According to rev-vdW-DF2, the band of the O-H stretch of OH bonded to Ru (one mode per cell) at the reacting site after the step O-Ru(C5H5)* + H2O + H2O → O-Ru(OH)* + CpH + H2O (earlier: RuCp2 binds at O-H and loses Cp as CpH) on hydroxylated α-cristobalite SiO2(101) (single silanols, 4.9 OH/nm²) (1.6 nm² surface cell) (remark: not checked against measurements; the product may have lower forms) has an IR intensity per cell with the field normal to the surface of 11 km/mol. At the PBEsol level, the band of the bend of NH bonded to Al and Hf (mixed with the Al-N stretch of NH2 bonded to Al; the lower in wavenumber of 2 such; one mode per cell) at the reacting site after the step N-H* + HfCl4 → N-HfCl3* + HCl on AlN(10-10) surface with each top-layer Al capped by one NH2 and each top-layer N by one H (0.9 nm² surface cell) (remark: not checked against measurements; the product may have lower forms) shows an IR intensity per cell with the field normal to the surface of 0.0 km/mol. At the r2SCAN+rVV10 level, the band of the wag of NH2 bonded to Mo and Si (mixed with the twist of NH2 bonded to Mo and Si; one mode per cell) at the reacting site after the step Mo(CO)6 → Mo(CO)5* + CO on β-Si3N4(0001) with 6.0 NH2 and 6.0 NH per nm² (1.5 nm² cell) (remark: not checked against measurements; the product may have lower forms) shows an IR intensity per cell with the field normal to the surface of 53 km/mol. According to PBEsol, the band of the rock of CH3 bonded to Si (mixed with the antisymmetric Si-C stretch of CH3 bonded to Si; the lower in wavenumber of 2 such; 2 modes per cell) at the reacting site after the step O-H* + SiMe3(NMe2) → O-SiMe3* + HNMe2 on hydroxylated monoclinic ZrO2(-111), with 4.5 bridging OH per nm² (1.3 nm² cell) (remark: not checked against measurements; the product may have lower forms) has an IR intensity per cell with the field normal to the surface of 0.0 km/mol. At the r2SCAN+rVV10 level, the band of the bend of OH bonded to Ga and In (the 3rd highest in wavenumber of 3 such; one mode per cell) at the reacting site after the step O-H* + O-SiH2(NEt2)* → (O)2SiH2* + HNEt2 (earlier: SiH2(NEt2)2 binds at O-H and loses NEt2 as HNEt2) on amorphous InGaZnO4 surface carrying 6.9 × 10¹⁴ OH/cm² (1.2 nm² surface cell) (remark: not checked against measurements; one small patch, and a learned potential made the glass; the product may have lower forms) shows an IR intensity per cell with the field normal to the surface of 0.4 km/mol. According to r2SCAN+rVV10, the band of the bend of OH bonded to two Al (mixed with the Al-O stretch of OH bonded to two Al; the 3rd highest in wavenumber of 3 such; one mode per cell) at the reacting site after the step Ru(chd)(CO)3 → Ru(chd)(CO)2* + CO (chd = 1,3-cyclohexadiene) on hydroxylated (0001) surface of α-Al2O3 at a bridging OH coverage of 15.3 nm⁻² (1.4 nm² surface cell) (remark: not checked against measurements; the product may have lower forms; less sure, as it couples to atoms that were held) has an IR intensity per cell with the field normal to the surface of 0.2 km/mol. At the rev-vdW-DF2 level, the band of the Hf-O stretch of O bonded to three Hf and Mo (mixed with the Mo-O stretch of O bonded to three Hf and Mo; one mode per cell) at the reacting site after the step MoCl5 → MoCl4* + Cl* on bare monoclinic HfO2(-111) (1.3 nm² cell) (remark: not checked against measurements; the product may have lower forms; less sure, as it couples to atoms that were held) shows an IR intensity per cell with the field normal to the surface of 39 km/mol. At the PBEsol level, the band of the rock of CH3 bonded to C (mixed with the wag of CH2 bonded to C and Zn; the 2nd highest in wavenumber of 3 such; one mode per cell) at the reacting site after the step ZnEt2 → ZnEt* + Et* on clean Ir(111) (1.0 nm² surface cell) (remark: not checked against measurements; the product may have lower forms) shows an IR intensity per cell with the field normal to the surface of 41 km/mol. At the r2SCAN+rVV10 level, the band of the Ge-H stretch of GeH bonded to three Ge (one mode per cell) at the reacting site before the step I* + H* → HI(g) (at facing atoms of two dimer rows (Ge-I and Ge-H)) on otherwise unpassivated Ge(001)-2×1 surface (2.6 nm² surface cell) (remark: not checked against measurements) shows an IR intensity per cell with the field normal to the surface of 14 km/mol. According to PBEsol, the band of the symmetric C-H stretch of CH3 bonded to Pt (3 modes per cell) at the reacting site after the step Pt(MeCp)Me3 → C9H15Pt* + H* (Pt(MeCp)Me3 dissociates at a C-H bond of the ring's methyl) on clean Ru(0001) (1.0 nm² surface cell) (remark: not checked against measurements; the product may have lower forms) has an IR intensity per cell with the field normal to the surface of 22 km/mol. According to r2SCAN+rVV10, the band of the C-H stretch of CH3 bonded to three Mo (one mode per cell) at the reacting site before the step Me* → CH2* + H* (earlier: Me is adsorbed alone) on bare Mo(110) (1.1 nm² cell) (remark: not checked against measurements) has an IR intensity per cell with the field normal to the surface of 0.1 km/mol. At the PBEsol level, the band of the O-H stretch of hydrogen-bonded OH bonded to Si (2 modes per cell) at the reacting site after the step O-H* + MoO2Cl2 → O-MoO2Cl* + HCl on Si(111) with a full monolayer of OH groups in on-top sites (1.2 nm² surface cell) (remark: not checked against measurements; an idealized termination; the product may have lower forms) shows an IR intensity per cell with the field normal to the surface of 78 km/mol. According to r2SCAN+rVV10, the band of the bend of CH bonded to two C and Ru (mixed with the C-C stretch of CH bonded to two C and Ru; the highest in wavenumber of 6 such; 2 modes per cell) at the reacting site after the step RuCp2 → Ru(C5H5)* + C5H5* on bare Al(111) (1.1 nm² cell) (remark: not checked against measurements; the product may have lower forms) has an IR intensity per cell with the field normal to the surface of 0.0 km/mol. At the PBEsol level, the band of the bend of OH bonded to Si (mixed with the Si-O stretch of OH bonded to Si; 2 modes per cell) at the reacting site after the step O-H* + HfCl4 → O-HfCl3* + HCl on Si0.5Ge0.5(100) in which the dimer Si carries OH and the dimer Ge carries H, alternating sides along the row (1.2 nm² surface cell) (remark: not checked against measurements; one random arrangement of the alloy; the product may have lower forms) shows an IR intensity per cell with the field normal to the surface of 74 km/mol. According to PBEsol, the band of the C-O stretch of O bonded to C and W (one mode per cell) at the reacting site after the step Mo(CO)6 → Mo(CO)5* + CO* on bare W(110) (1.1 nm² cell) (remark: not checked against measurements; the product may have lower forms) has an IR intensity per cell with the field normal to the surface of 4.1 km/mol.